r2SCAN+rVV10 gives a freestanding anatase (I41/amd) TiO₂ (100) slab with 8 cation layers (at -2% biaxial strain, bare) (remark: not checked against measurements) a xx component of the bulk stress tensor at equal strain (x along the 3.70 Å in-plane cell vector, positive for tension) of -9.18 GPa, an in-plane σ_bulk perpendicular to the 3.70 Å cell edge at the same strain (σ > 0 in tension) of -5.29 GPa, an unsigned in-plane shear stress of the strain-matched bulk in the direction of the 3.70 Å cell edge of 0.00 GPa, a surface stress along the 3.70 Å cell edge (tensile positive) of 2.73 N/m, an in-plane surface stress normal to the 3.70 Å lattice vector (positive = tensile) of 1.13 N/m and a shear surface stress abs(f_12) (axis 1 along the 3.70 Å lattice vector) of 0.00 N/m.